DFT results

r²SCAN ΔSCF on r²SCAN+rVV10 geometries gives a C atom (bonded to 3 H and C) of intact adsorbed EtSH on clean (1$\bar{1}$02) face of Al$_2$O$_3$ in the alpha phase (coverage 0.82 per nm²) (remark: not checked against measurements; at best metastable, as a reacted form is lower) an E$_b$(C 1s) − E$_b$(1s of C bonded to 3 H and C in gaseous EtSH) of -0.33 eV, an initial-state part of the C 1s shift (relative to C bonded to 3 H and C in gaseous EtSH) of 0.91 eV and a final-state (screening) part of the C 1s shift (relative to C bonded to 3 H and C in gaseous EtSH) of -1.24 eV.
DD-r²SCAN gives an Ag$_\text{Ti}$ center in antiferrodistortive strontium titanate (net spin 1 μB at charge 0 and 2 μB at charge -1) (remark: one charge is never the lowest (negative U); depends on the cell's size; may include a distortion of the host itself; such values missed their lab check) a PL band width W(0 K) for electron capture by the 0 state of 0.60 eV.
RPBE on rescaled PBEsol geometries predicts that a freestanding 1.84 nm (110) film of nickel (Ni) (Fm$\bar{3}$m, No. 225) (15 atomic layers, 300 K, current along [1-10]) (remark: not checked against measurements) has a ballistic conductance per unit width G/W of 35.6 G₀/nm, a G$_{ballistic}$/A of 1.47 ×10¹⁵ S/m², a ratio of ballistic conductance per cross-sectional area to that of the bulk of 0.841, a σ/σ$_{bulk}$ (same constant τ) of 0.832 and a ratio of majority-spin to total ballistic conductance of 33 %.
r²SCAN+rVV10//rev-vdW-DF2 predicts that the reaction AlFI2* → AlI2* + F* on Al-terminated Ni2Al3(10-11) (remark: this method puts whole depositions too far uphill) has a reaction energy with each species adsorbed separately of 0.28 eV.
r2SCAN meta-GGA gives a Ga atom (bonded to 4 O; 3.76 Å from the defect) at an O vacancy with one H 2.5 Å away (charge -1; as H on metal; the missing O was bonded to 1 Ga and 3 Zn; the metals nearest to the vacant site are Ga at 1.6 Å, Zn at 1.6 Å, Zn at 1.7 Å, Zn at 2.5 Å and Ga at 3.2 Å) in amorphous Ga-Zn-O with Ga:Zn = 1:5 (remark: not checked against measurements; a learned potential made the glass; metals trap two of the electrons, and in HSE06 such forms are almost never as stable as charge +1; without the cell's charged background, about 0.2 eV higher per unit of positive charge; with the core hole its sign may differ) an initial-state Ga 1s core-level binding energy shift relative to the Ga average in the defect-free film of -0.18 eV and a Ga 1s binding energy shift in the initial-state approximation, relative to the same atom without the defect of 0.02 eV.
PBEsol on r²SCAN+rVV10 geometries gives a substrate-free Hf$_{0.5}$Zr$_{0.5}$O$_2$ film 6 cation layers thick, cut parallel to the (001) plane of the monoclinic P21/c crystal (Hf and Zr in alternate planes, 2×1 cell, bare, doped with 1 Ce for Hf per 53 Å² cell, dopants in the outermost cation layer at the face with the lower vacuum level before doping) (remark: not checked against measurements) a dopant solution energy per Ce atom, fluorite CeO$_2$ consumed and monoclinic HfO$_2$ released of -0.305 eV per Ce and a doping-induced shift in the vacuum-level offset (high-E$_{vac}$ side minus low-E$_{vac}$ side, as assigned before doping) of 0.60 eV.
RPBE gives zirconium trialuminide (ZrAl$_3$) (I4/mmm, No. 139) (D023 structure, in tension along [001], other stresses relaxed) (remark: not checked against measurements; in r2SCAN an instability sets in before the peak) a critical engineering strain ε$_c$ at peak tensile stress of 17.5 %.
rev-vdW-DF2 gives the band of the twist of CH2 bonded to C and N (mixed with the rock of CH3 bonded to C; the lower in wavenumber of 2 such; one mode per cell) at the reacting site before the step N-Hf(NH2)(NEtMe)2* + NH3 → N-Hf(NH2)2(NEtMe)* + HNEtMe (earlier: Hf(NEtMe)4 binds at N-H and loses NEtMe as HNEtMe, then NH3 replaces the grafted group's NEtMe with NH2, releasing HNEtMe) on β-phase Si$_3$N$_4$ (0001) surface with areal densities of 6.0 NH$_2$/nm² and 6.0 NH/nm² (1.5 nm² cell) (remark: such values missed their lab check in r2SCAN+rVV10) a harmonic frequency ω of 1252 cm⁻¹.